DFT results

Compound, Symmetry, Method, Result
C10H20F2N2O2Si2, P2_1/c, r²SCAN+rVV10, electron mass (at 15° from c) 11 m_e; electron mass (at 15° from the normal to the bc plane) 16 m_e; electron mass (along b) 18 m_e
barium triselenide, P2_12_12, r²SCAN+rVV10, electron mass (along b) 0.15 m_e; electron mass (along c) 0.47 m_e; electron mass (along a) 1.3 m_e
Sr4N2Se, Cmcm, r2SCAN, electron mass (along b) 0.33 m_e; electron mass (along c) 0.34 m_e; electron mass (along a) 0.35 m_e
CoI10Y6, P-1, r²SCAN+rVV10, electron mass (at 19° from [10−1]) 8.4 m_e; electron mass (at 13° from [1−11]) 9.1 m_e; electron mass (at 17° from the normal to the ac plane) 21 m_e
Cl2Na5S4Sb, Amm2, r²SCAN+rVV10, electron mass (along a) 0.70 m_e; electron mass (along b) 1.9 m_e; electron mass (along c) 3.4 m_e
Ba4O10Pu3, I4/mmm, r2SCAN, electron mass (in the ab plane) 3.2 m_e; electron mass (along c) 8.1 m_e
C8H12Cl2O4, P2_1/c, r²SCAN+rVV10, electron mass (along b) 4.8 m_e; electron mass (at 3° from c) 12 m_e; electron mass (at 3° from the normal to the bc plane) 22 m_e
Cu2GaAlSe4, I-4, r2SCAN, electron mass (in the ab plane) 0.14 m_e; electron mass (along c) 0.13 m_e
LiLuOSe, P4/nmm, r2SCAN, electron mass (in the ab plane) 0.59 m_e; electron mass (along c) 2.6 m_e
CsF5Hg2, Immm, r2SCAN, electron mass (along c) 0.43 m_e; electron mass (along b) 0.43 m_e; electron mass (along a) 0.46 m_e
AgBr4Cs2Cu, Fddd, r²SCAN+rVV10, electron mass (along b) 0.36 m_e; electron mass (along a) 0.36 m_e; electron mass (along c) 0.37 m_e
MoO8Sc2Zr, Cmmm, r2SCAN, electron mass (along c) 0.92 m_e; electron mass (along b) 1.4 m_e; electron mass (along a) 48 m_e